Computed values

| Compound | Space group | System | Method | Remark | Result | expt. |
|---|---|---|---|---|---|---|
| Ti3S2Se4 | P3m1, #156 | +1% biaxial strain in the (0001) plane | BEEF-vdW | - | density of states within about 0.2 eV of the Fermi energy 0.278 states/eV per atom; E(ε) − E(0) 1.375 meV per atom; average in-plane normal stress (+ tensile, − compressive) 1.151 GPa | - |
| CdCuOS | P4/nmm, #129 | - | LDA | - | density of states within about 0.2 eV of the Fermi energy 0.286 states/eV per atom | - |
| La2BiO2 | I4/mmm, #139 | +3.38% shear strain between [001] and [100] | HSE12s | - | density of states within about 0.2 eV of the Fermi energy 0.129 states/eV per atom; E(ε) − E(0) 1.907 meV per atom; τ 0.769 GPa | - |
| PtCu3 | C2/m, #12 | - | HSE06 | - | density of states within about 0.2 eV of the Fermi energy 0.248 states/eV per atom; mean Fermi speed 9.341 10⁵ m/s | - |
| TaIrCu2 | I4/mmm, #139 | - | SCAN | - | density of states within about 0.2 eV of the Fermi energy 0.434 states/eV per atom; mean Fermi speed 5.280 10⁵ m/s | - |
| CsRbCd2Bi2 | P4mm | on the lattice of CsRbMg2Bi2 | r2SCAN | - | density of states within about 0.2 eV of the Fermi energy 0.082 states/eV per atom | - |
| tetrataenite (NiFe) | - | +3% uniaxial strain along [100], other dimensions held | LDA | - | density of states within about 0.2 eV of the Fermi energy 0.759 states/eV per atom; mean Fermi speed 3.804 10⁵ m/s; DOS spin polarization near E_F -11.08 %; largest on-site spin moment 2.350 Bohr magnetons; longitudinal stress in uniaxial tension (+) or compression (−) 11.09 GPa | unstrained Fe0.5Ni0.5 (alloy, Fm-3m): ordered moment 2.6 μB (for Fe, neutron diffraction and magnetometry) |
| TaVGa2 | Amm2, #38 | +1.6% biaxial strain in the (001) plane | HSE06 | - | density of states within about 0.2 eV of the Fermi energy 0.222 states/eV per atom; mean Fermi speed 3.767 10⁵ m/s; E(ε) − E(0) 6.610 meV per atom; average in-plane normal stress (+ tensile, − compressive) 4.250 GPa | - |
| V2Se | P4/nmm, #129 | - | r2SCAN+rVV10 | - | density of states within about 0.2 eV of the Fermi energy 0.781 states/eV per atom | - |
| LaNiAl4Ge2 | R-3m | -2% biaxial strain in the (0001) plane | v2-sregTM | - | density of states within about 0.2 eV of the Fermi energy 0.219 states/eV per atom | - |
| Heusler Co2MnGa | Fm-3m, #225 | -1% biaxial strain in the (111) plane | vdW-DF-cx | - | density of states within about 0.2 eV of the Fermi energy 0.564 states/eV per atom; mean Fermi speed 1.859 10⁵ m/s; DOS spin polarization near E_F 75.92 %; largest on-site spin moment 2.666 Bohr magnetons | unstrained Co2MnGa (L21, Fm-3m): ordered moment 3 μB (for Mn) |
| BaLaPd2P2 | P-3m1 | at 1.5 GPa | WC | - | density of states within about 0.2 eV of the Fermi energy 0.263 states/eV per atom | - |
| ZnLaYAl | F-43m, #216 | - | HISS | - | density of states within about 0.2 eV of the Fermi energy 0.498 states/eV per atom; mean Fermi speed 4.717 10⁵ m/s; G_H 41.60 GPa; polycrystalline Young's modulus (Hill) 100.8 GPa; c11 91.05 GPa; c12 41.71 GPa | - |
| A15 Ta3Sn | - | -1.5% uniaxial strain along [111] | PBEsol | - | density of states within about 0.2 eV of the Fermi energy 1.115 states/eV per atom | - |
| TaNbSi3As | Cm, #8 | - | AM05 | - | density of states within about 0.2 eV of the Fermi energy 0.578 states/eV per atom | - |
| Gd3GaO | Pm-3m, #221 | - | PBEsol+SOC | not the ground state | density of states within about 0.2 eV of the Fermi energy 1.109 states/eV per atom; largest on-site spin moment 6.771 Bohr magnetons; magnitude of the largest atomic orbital magnetic moment 0.086 Bohr magnetons | - |
| TaIr | Pnma | - | rSCAN | doubtful: it relaxed to a cell whose proportions differ from the given one's by over 8% | density of states within about 0.2 eV of the Fermi energy 0.434 states/eV per atom; relative energy vs. the P4/mmm polymorph -0.10 meV per atom | - |
| Ti2Ag | I4/mmm, #139 | - | SCAN | - | density of states within about 0.2 eV of the Fermi energy 0.497 states/eV per atom; mean Fermi speed 4.034 10⁵ m/s | - |
| Ge3S2Se4 | P-3m1, #164 | - | rVV10 | - | density of states within about 0.2 eV of the Fermi energy 0.293 states/eV per atom | - |
| Mg3Hf4Zr2 | P-1, #2 | - | SG4 | - | density of states within about 0.2 eV of the Fermi energy 0.579 states/eV per atom | - |
| MgLaPd2 | R-3m, #166 | - | r2SCAN+SOC | - | density of states within about 0.2 eV of the Fermi energy 0.422 states/eV per atom; mean Fermi speed 5.433 10⁵ m/s | - |
| Ti2Sn | I4/mmm, #139 | +3.6% shear strain between [001] and [100] | WC | - | density of states within about 0.2 eV of the Fermi energy 1.090 states/eV per atom; mean Fermi speed 1.852 10⁵ m/s | - |
| CaNi3ZnAl | P2/m | - | PBEsol | - | density of states within about 0.2 eV of the Fermi energy 0.564 states/eV per atom; G_H 59.04 GPa; polycrystalline Young's modulus (Hill) 151.1 GPa; Poisson's ratio (Voigt–Reuss–Hill average) 0.280; speed of sound (longitudinal, polycrystalline) 5.730 km s⁻¹; transverse acoustic velocity v_T in polycrystalline form 3.170 km s⁻¹ | - |
| TaAu2 | I4/mmm | - | LDA | - | density of states within about 0.2 eV of the Fermi energy 0.684 states/eV per atom; mean Fermi speed 3.867 10⁵ m/s | - |